DFT results

Crystal & Space group & Functional & Result \\
\hline
Ti2Fe7 & Fmmm & GGA-PBEsol & ρ_calc 7.648 g/cc; average nearest-neighbour interatomic distance 2.340 Å; lattice parameter a 4.480 Å; lattice constant b 8.158 Å; unit-cell parameter c 11.56 Å; avg. 1NN shell distance (Fe site) 2.505 Å \\
VSeTe & P-3m1 & r2SCAN+D3(BJ) & ρ_calc 6.214 g/cc; average nearest-neighbour interatomic distance 2.601 Å; lattice parameter a 3.470 Å; unit-cell parameter c 26.40 Å; average nearest-neighbor distance at the 6-coordinate V site 2.601 Å \\